Computed values

formula, space group, method, result
BeV2O6, "P43212, tetragonal", r2SCAN+U, calculated direct band gap 2.79 eV
MgSnS2, "Cmc21, orthorhombic", HSE06+D3, calculated direct band gap 2.21 eV; ρ 3.69 g cm⁻³
Cs4Li4Cu2Ga2Se5S3, "C2, monoclinic", DFT (r2SCAN), calculated direct band gap 2.28 eV
CdP2Se3, "P3, trigonal", r2SCANh, calculated direct band gap 2.62 eV; ρ 3.81 g cm⁻³; formation energy ΔEcp relative to the most competing phases 30 meV atom⁻¹
half-Heusler HfPtSn, -, DFT (r2SCAN), calculated direct band gap 2.18 eV
CdZnSi2As4, "I-4, tetragonal", hybrid DFT (HSE06), calculated direct band gap 1.70 eV
Bi2O2(C4O4), C2/m, hybrid DFT (HSE06), calculated direct band gap 3.76 eV
MgZnSi2As4, "I-4, tetragonal", hybrid DFT (HSE06), calculated direct band gap 1.79 eV